First-principles data

| Crystal | Space group | Case | Theory | Remark | Result |
|---|---|---|---|---|---|
| MoRu$_2$ (0001) surface | #194 | t$_{film}$ = 6.5 Å | r2SCAN meta-GGA | - | calculated band gap 0.00 eV |
| VRh$_8$ | - | thin (100)-oriented layer, approximately 8 Å thick, {110} in cubic notation, with iridium replacing the outermost rhodium | r2SCAN meta-GGA | - | work function 4.87 eV |
| YHf$_4$Ru$_5$ | #123 | - | PET-OMAD-S (machine-learned potential) | - | bulk modulus 174 GPa |
| NiPd$_5$Si$_3$ | #38 | - | HSEsol | doubtful: the cell and its end members may not have kept one structure | energy of mixing from Pd2Si and Ni2Si in the P-62m structure 50.77 meV/atom |
| Ga5Al3N4P4 | Pm | neutral P vacancy (site 3 of 4), 32-atom cell, from the pure elements | HSE06 hybrid DFT | doubtful: it includes the strain energy of another functional's geometry | formation energy 2.28 eV |
| Hf3NbS8 | P-3m1 | Br substituting for S (site 3 of 4), 1 in 24 | r2SCAN+D3(BJ) | - | lattice constant a 3.567 Å; lattice constant c 23.63 Å; mean distance from the doped site to its 3 nearest neighbours 2.779 Å; change in volume per atom 0.461 % |
| Mn$_2$Co$_8$Al$_3$In$_3$ | #6 | - | SevenNet-0 (machine-learned potential) | - | shear modulus (Hill average) 40.38 GPa; Young's modulus (Hill average) 111.8 GPa; highest zone-centre vibration of the computed cell 293.0 cm⁻¹; energy of mixing from MnCo4In3 and MnCo4Al3 in the R-3m structure 36.13 meV/atom; Poisson's ratio (Hill average) 0.384; longitudinal speed of sound in a polycrystal 5.164 km/s |
| TiIr$_2$In (110) surface | #123 | t$_{film}$ = 8.4 Å | MACE-MPA-0 (machine-learned potential) | - | surface energy 1.55 J/m2 |
| Y$_4$Ga$_2$O | #139 | - | HISS+SOC | - | calculated band gap 0.00 eV |
| K$_4$ZnSb$_2$ (10$\bar{1}$0) surface | #166 | t$_{film}$ = 5.1 Å | r2SCAN+D3(BJ) | - | calculated band gap 0.61 eV |
| Sc4Sb2AsTe | P2/m | Co substituting for As, 1 in 4 | SevenNet-l3i5 (machine-learned potential) | - | substitution energy 3.28 eV |
| Pd$_8$AuZn$_2$ (100) surface | #12 | t$_{film}$ = 13.1 Å | r2SCAN meta-GGA | - | surface energy 1.69 J/m2 |